Within r2SCAN+rVV10, O10Sn3Ti2 (Cmm2, orthorhombic) is found to have a net spin moment of 0.0 μ_B/atom. double perovskite Ba2O6ScTa (Fm-3m, cubic) (temperature: 300) was studied in HSE, where its c-axis lattice thermal conductivity at 300 K from the Boltzmann transport equation with HSE06 equals 6.92 W/mK. Within r²SCAN, Ag6Zn7 (I4/mmm) is found to have a D_calc of 9.18 g/cm³, a decomposition energy (negative if stable) of 23 meV per atom, an E_coh per atom of 2.14 eV atom⁻¹ and a D(EF) of 0.24 per eV per atom. Within GGA-PBEsol, Mo2Si (I4/mcm, tetragonal) is found to have a logarithmic average phonon frequency ω_log of 20.4 meV, a London penetration depth λL in the clean limit of 52 nm, a superconducting coherence length in the clean limit of 71 nm, a superconducting gap variation over the Fermi surface of 48 % and a λ⟨ω²⟩ of 361 meV².